Computed values

## wurtzite zinc oxide, temperature: 300, carriers: electrons, doping: 19
r2SCAN results
best-to-worst-axis S²σ ratio at 300 K from AMSET, at the electron concentration that maximizes the best-axis S²σ: 1.0
maximum n-type thermoelectric figure of merit at 300 K for an assumed κ_L: 0.10
deformation potential constant E_1 for electrons: 3.8 eV
AMSET input high-frequency relative permittivity: 4.4
DC dielectric constant specified in the AMSET settings: 9.1
effective phonon energy for polar optical scattering: 70 meV

## chalcopyrite BeGeAs₂, temperature: 300, carriers: electrons, doping: 19
r2SCAN results
best-to-worst-axis S²σ ratio at 300 K from AMSET, at the electron concentration that maximizes the best-axis S²σ: 2.1
maximum n-type thermoelectric figure of merit at 300 K for an assumed κ_L: 0.63
deformation potential constant E_1 for electrons: 1.3 eV
AMSET input high-frequency relative permittivity: 11.2
DC dielectric constant specified in the AMSET settings: 12.2
effective phonon energy for polar optical scattering: 34 meV

## Cd₂SnGeP₄ [I-4, tetragonal], temperature: 300, carriers: electrons, doping: 19
r2SCAN results
best-to-worst-axis S²σ ratio at 300 K from AMSET, at the electron concentration that maximizes the best-axis S²σ: 1.0
maximum n-type thermoelectric figure of merit at 300 K for an assumed κ_L: 0.25
deformation potential constant E_1 for electrons: 6.9 eV
AMSET input high-frequency relative permittivity: 10.8
DC dielectric constant specified in the AMSET settings: 13.4

## 1T-hafnium diselenide, temperature: 300, carriers: electrons, doping: 19
r2SCAN results
best-to-worst-axis S²σ ratio at 300 K from AMSET, at the electron concentration that maximizes the best-axis S²σ: 20.4
maximum n-type thermoelectric figure of merit at 300 K for an assumed κ_L: 0.66
deformation potential constant E_1 for electrons: 2.8 eV
AMSET input high-frequency relative permittivity: 9.2